Ta3Al [Cmcm, No. 63] / r²SCAN / N(EF) with SOC: 0.44 per eV per atom / cohesive energy with SOC: 6.73 eV/atom
CsBaUSe4 [Cmcm] / r2SCAN+rVV10 / unsigned on-site spin magnetic moment (U, w/ SOC): 1.17 μB
K2Ca3Si3O10 [P-1] / r²SCAN / mh* (17° from b*): 2.9 m_0 / valence-band hole effective mass at an angle of 17° to a: 5.3 m_0
ZrCoRu2C [P4/mmm] / r²SCAN / E_f: -0.3 eV/atom
La2CuAu3 [Pmm2, No. 25] / r²SCAN / σ_abs/V for a small spherical nanoparticle in water at λ = 400–700 nm: 30 μm²/μm³ / σ_abs/V for a small spherical nanoparticle in water at λ = 700–1350 nm: 4.2 μm²/μm³
ScOsO4 [P21/c] / r2SCAN shifted to the HSE06 gap / n(0): 2.71 / high-frequency dielectric constant: 7.34 / refractive index at 589 nm: 3.49 / birefringence in the long-wavelength limit: 0.313 / optical anisotropy Δn (589 nm): 1.038 / photon energy at which the direct absorption coefficient reaches 1 μm⁻¹: 2.21 eV
Ba2Au7In [P-4m2, No. 115] / r²SCAN / In 5p orbital occupancy per atom: 2.3 / indium 5p band centre (filled states only, Fermi level at zero): -3.10 eV
La3Ir3Si [C2/m, No. 12] / r²SCAN / ρλ figure of merit along the worst transport axis: 50.6 ×10⁻¹⁶ Ω m²
LaYAu3 [Cmcm] / r²SCAN / elastic shear modulus: 19.0 GPa / Young's modulus (Y): 52.9 GPa / Poisson ratio (ν): 0.39 / D_calc: 11.2 g/cm3 / hydrostatic bulk modulus: 78.2 GPa / elastic anisotropy (universal index): 1.3
Ca4Al6CrO16 [I-4] / r²SCAN / energy above the ground-state hull: 22 meV/atom / atomization energy per atom: 6.05 eV/atom / D_calc: 2.62 g/cm3
Pb3SnTe4 [Pm-3m, No. 221] / r2SCAN+rVV10 / C11: 127 GPa / C12: 4.2 GPa / C44: 15.9 GPa
MgNi2Zn2 [P4/mbm] / r²SCAN / C11: 177 GPa / C12: 125 GPa / C13: 72.4 GPa / C33: 235 GPa / C44: 67.3 GPa / C66: 46.6 GPa
YSc2Ru [Immm, No. 71] / r²SCAN / average interband dielectric loss factor ε″ over the 800–2500 nm band: 28
Dy2Cu2In [P4/mbm] / r²SCAN / ε2^inter(0.5 eV): 57 / ε2^inter(0.75 eV): 32 / ε2^inter(1 eV): 38 / ε2^inter(1.25 eV): 28 / ε2^inter(1.5 eV): 19 / ε2^inter(2 eV): 15
Mn4NiAuN2 [P-6m2, No. 187] / r²SCAN / C11: 234 GPa / C12: 91.4 GPa / C13: 94.7 GPa / C33: 258 GPa / C44: 74.4 GPa
Cs3Na2SnP3 [Cmce] / r2SCAN+rVV10 shifted to the HSE06 gap / n(0): 2.51 / high-frequency dielectric constant: 6.32 / refractive index at 589 nm: 3.02 / birefringence in the long-wavelength limit: 0.101 / optical anisotropy Δn (589 nm): 0.275 / photon energy at which the direct absorption coefficient reaches 1 μm⁻¹: 2.11 eV
Ca5Pt4Au [P4/mmm] / r²SCAN / average Bader volume of Ca: 12.7 Å3 / average Bader volume of Pt: 29.6 Å3 / average Bader volume of Au: 31.5 Å3
RbSrAs [P4/nmm, No. 129] / r2SCAN+rVV10 / E_f: -1.0 eV/atom
Ni8Al2As [Immm, No. 71] / r²SCAN / ε2^inter(0.5 eV): 82 / ε2^inter(0.75 eV): 49 / ε2^inter(1 eV): 43 / ε2^inter(1.25 eV): 35 / ε2^inter(1.5 eV): 25 / ε2^inter(2 eV): 17
Sc3IrGaAl2Ge2 [Amm2, No. 38], 193Ir Mössbauer spectroscopy / r²SCAN / Ir Mössbauer isomer shift with respect to iridium metal: 0.87 mm/s
SrAgO2 [P4/mmm, No. 123] / r²SCAN (remark: metallic, and in good metals electrons carry most of the heat) / carrier thermal conductivity at 300 K according to the Wiedemann–Franz law: 50 W/(m K) / B/G ratio: 1.99 / vl: 5.26 km/s / sound velocity vT (shear mode): 2.89 km/s / average sound velocity: 3.22 km/s / Debye temperature θD: 390 K / minimal lattice thermal conductivity (k_min): 1.0 W/(m K)
K2Cu(CO3)(PO4) [P-1, No. 2] / r²SCAN / net spin moment: 0.0 μ_B/atom
AgCoTe2 [R-3m, No. 166] / r2SCAN+rVV10 / Ag 4d contribution to N(EF) in states per eV per Ag atom: 0.016 / Co 3d contribution to N(EF) in states per eV per Co atom: 0.57 / Te 5s contribution to N(EF) in states per eV per Te atom: 0.037 / Te 5p contribution to N(EF) in states per eV per Te atom: 0.30
BaNiZnGa2 [P4/mmm] / r²SCAN / absolute value of the nuclear quadrupole coupling constant of nickel: 3.23 MHz / highest nuclear quadrupole resonance frequency of nickel: 1.62 MHz / EFG tensor eigenvalue Vzz for Zn: -10.4 ×10²¹ V/m² / Zn quadrupolar asymmetry parameter ηQ: 0.00 / absolute value of the nuclear quadrupole coupling constant of zinc: 30.7 MHz / highest nuclear quadrupole resonance frequency of zinc: 9.21 MHz
Sr2Pt4InSn3 [P-4m2, No. 115] / r²SCAN / Sr 4d contribution to N(EF) in states per eV per Sr atom: 0.49 / Pt 5d contribution to N(EF) in states per eV per Pt atom: 0.31 / In 5s contribution to N(EF) in states per eV per In atom: 0.050 / In 5p contribution to N(EF) in states per eV per In atom: 0.54 / Sn 5s contribution to N(EF) in states per eV per Sn atom: 0.057 / Sn 5p contribution to N(EF) in states per eV per Sn atom: 0.53
Y4Bi2AsSe [P2/m] / r2SCAN+rVV10 / calculated E_gap with SO coupling: 0.00 eV
NiF3 [R-3, No. 148] / HSE / calculated band gap: 2.5 eV
K2Mg2InCl7 [I4/mmm, No. 139] / r2SCAN+rVV10 / E_f: -2.0 eV/atom
La2Rh3AlSi4 [P-4m2, No. 115] / r²SCAN / E_f: -1.0 eV/atom
LaMn2Si2 [I4/mmm, No. 139] / r²SCAN / real part of the dielectric function at 633 nm: 14 / optical dielectric constant (imaginary part, 633 nm): 20
CaMgSnF6 [P312, No. 149] / r²SCAN / EFG tensor eigenvalue Vzz for Ca: 2.96 ×10²¹ V/m² / Ca quadrupolar asymmetry parameter ηQ: 0.00 / absolute value of the nuclear quadrupole coupling constant of calcium: 2.92 MHz / highest nuclear quadrupole resonance frequency of calcium: 0.626 MHz / EFG tensor eigenvalue Vzz for Mg: 0.29 ×10²¹ V/m² / Mg quadrupolar asymmetry parameter ηQ: 0.00
VFePt14 [P4/mmm, No. 123] / r²SCAN / magnetic moment at the V site: 1.10 μB / magnetic moment at the Fe site: 3.56 μB